compound & space group & system & theory & remark & result \\
\hline
bare monoclinic HfO2(001) & - & surface Hf atom (bonded to 6 O, and to O of the adsorbate; 1.1 Å below the adsorbate-free surface's top heavy atom) beside intact adsorbed EtOH, coverage 0.95 per nm² & HSE06 ΔSCF on r2SCAN+rVV10 geometries & its lab check passed, but had no case like this; the surface is metastable, as it has a lower form; at best metastable, as a reacted form is lower; less sure for a transition metal in a compound & XPS chemical shift of Hf 4f7/2 from the substrate component 0.13 eV \\
wurtzite gallium mononitride & P6$_{3}$mc, no. 186 & Si$_\text{Ga}$-Fe$_\text{Ga}$ pair, charge +1, C1 symmetry, local vibrational mode: the 5th highest of 7, in a phonon gap & r²SCAN & - & mode kinetic energy fraction on N at 1.79 Å from the defect's Si 0.04; angle between the c axis and the displacement of the defect Si atom 87 degrees \\
H-terminated Si(001)-(2×1) stepped surface whose SB step edges are rebonded & - & reaction H* + H* → H2(g) (recombinative desorption) at the two atoms of the upper terrace's last dimer (Si-H and Si-H), lateral cell area of 4.73 nm² & HSE06-D3(BJ)//r2SCAN+rVV10 & r2SCAN+rVV10 missed its lab check on barriers; a bare dimer is flat rather than buckled in some state & ΔE‡ 2.58 eV; ΔE‡_rev (adsorbed products) 0.55 eV \\
clean TiN(100) & - & reaction Mo(MeCp)(CO)2(NO) → O* + C8H7MoNO2* (Mo(MeCp)(CO)2(NO) = dicarbonyl(methylcyclopentadienyl)(nitrosyl)molybdenum) at a full inhibitor layer of acetylacetone (enol) (bound by Hacac → C5H7O2* + ½ H2; 3.4 per nm²), slab cell with a surface area of 1.78 nm² & optB88-vdW//r2SCAN+rVV10 & not checked against measurements & saddle-point energy relative to the isolated reactants 1.19 eV; change in transition-state energy on inhibition, inhibited minus uninhibited, most favourable site on each surface 3.30 eV \\
isolated neutral Zn–Ir atom pair & - & stationary Ir atom bombarded by Zn at the stated lab energy, classical treatment, repulsive wall only, lowest state found & scalar-relativistic r2SCAN & not checked against measurements & nuclear stopping cross-section ε$_{n}$ at an incident energy of 134 eV 225 eV Å²; nuclear stopping cross-section ε$_{n}$ at an incident energy of 402 eV 435 eV Å²; nuclear stopping cross-section ε$_{n}$ at an incident energy of 1340 eV 833 eV Å²; nuclear stopping cross-section ε$_{n}$ at an incident energy of 4020 eV 1420 eV Å² \\
near-surface F migration away from the bulk at stepped Mo(321) & - & F areal density 1.8 nm⁻², from the energetically preferred site 2.15–4.3 Å below the surface to that in the top 2.15 Å & r2SCAN+rVV10 on rescaled rev-vdW-DF2 geometries & not checked against measurements & overall electronic energy barrier (w/o ZPVE) 0.21 eV \\
oxygen vacancy in a stack of a-Ta$_{2}$O$_{5}$ between two TiN(001) electrodes & - & site coordinated to 2 Ta and 1 Ti, 2.1 Å from the electrode's surface plane at interface 2, 8.6×10¹³ cm⁻² & LAK & one site in one model & change in the electrode's Bader electron count caused by the defect 0.39 \\
clean MgO(100) & - & Cl atom (bonded to Si, and to Mg of the surface) of intact adsorbed SiMe3Cl, coverage = 0.71/nm2 & r2SCAN on r2SCAN+rVV10 geometries & at best metastable, as a reacted form is lower & Bader atomic charge q(Cl) in the electronic ground state -0.80 e; final-state Bader charge of Cl, including the core-hole charge -0.03 e; Bader electrons gained by the adsorbate upon core-hole creation (overestimates the charge transfer) 0.08 \\
initially clean cubic TaN(100) after adsorption of 2.6 O atoms per nm² & - & A = 0.77 nm² per surface cell & r2SCAN+rVV10 & a rebuilt layer, which a real surface needn't reach; from a provisional projection; r2SCAN+rVV10's magnetism here may be an artefact; the starting surface has a lower form & ICOHP_avg,before of retained Ta–N back bonds for surface Ta that ends up bonded to 1 added O -3.91 eV; ⟨ICOHP⟩ of intact Ta–N backbonds, after modification, surface Ta with 1 added O -3.71 eV \\
α-quartz silicon(IV) oxide & - & Se$_\text{O}$ defect, charge -1, spin 1/2, about C1 symmetry, nucleus: Si with 3 O at 1.67 to 1.69 Å and 1 Se at 2.43 Å, with the most spin & PBEsol on HSE06 geometries & this charge is never the stable one & net spin within the atom's Voronoi cell 0.417 electrons \\
amorphous InGaZnO$_{4}$ & - & H atom (of a hydroxyl; nearest O at 1.005 and 1.70 Å; its O has Ga at 1.89 Å (which has 4 O), Ga at 1.89 Å (4 O)) at interstitial H (charge +1; as a hydroxyl; nearest metals Ga at 2.4 Å, Zn at 2.6 Å, Ga at 2.6 Å, Ga at 3.1 Å and Zn at 3.1 Å) & LAK on r2SCAN geometries & such values missed their lab check, which had only other elements; a learned potential made the glass & NQCC C_Q for ²H 0.182 MHz; electric field gradient asymmetry parameter 0.11 \\
gaseous ReO2F & - & name: fluorodioxorhenium & binary-encounter-Bethe (BEB) theory on Hartree-Fock orbitals with an ωB97M-V threshold & not checked against measurements; Hartree-Fock's electronic state may differ from DFT's & total electron-impact ionization cross section at 12 eV 0.152 Å²; total electron-impact ionization cross section at 15 eV 0.475 Å²; total electron-impact ionization cross section at 20 eV 1.61 Å²; total electron-impact ionization cross section at 30 eV 3.91 Å²; total electron-impact ionization cross section at 50 eV 6.18 Å²; total electron-impact ionization cross section at 70 eV 7.02 Å² \\
isolated neutral Mg–S atom pair & - & positive sign corresponds to δ+ on S, lowest electronic state obtained & scalar-relativistic r2SCAN & - & dipole moment at R = 0.125 Å 2.61 D; dipole moment at R = 0.15 Å 2.68 D; dipole moment at R = 0.2 Å 2.84 D; dipole moment at R = 0.25 Å 2.99 D; dipole moment at R = 0.3 Å 1.89 D; dipole moment at R = 0.35 Å -0.56 D \\
hexagonal cadmium monosulfide & - & Y$_\text{Cd}$ defect, μ$_{i}$ = μ$_{i}$(pure element) for every species & HSE & a hybrid suits this metal reservoir poorly; not checked against measurements & formation energy with the Fermi level at midgap -3.41 eV; equilibrium charge state for a mid-gap Fermi level 1 e; defect formation energy at the valence band maximum (q = +1) -4.52 eV \\
F-43m InAs containing 5.6×10²⁰ cm⁻³ of Ge_In defects (3.12% of In sites) & - & periodic impurity array (q = 0), undoped r2SCAN+rVV10 latt. params., w/o SOC & TASK on r2SCAN geometries & not checked against measurements; the sampled k-points may miss some valleys & Fermi energy above the conduction band edge for jellium doping of the pure host to the same electron density 1.258 eV \\
threefold-coordinated Si atom with one dangling bond and three C neighbours, near the interface between Al$_{2}$O$_{3}$ and 4H-SiC(0001) & - & 0.8 Å into the 4H-SiC from interface 1, the Si face, (0001), of 4H-SiC against Al2O3, total charge +1, reaction: Si-H + H in a bond of the channel → bare Si + H2 & HISS & one path at one site in one model; an end point may not be fully relaxed; the path dips below its end; the same calculation in HSE06 missed its lab check & total-energy change from initial to final state -0.40 eV \\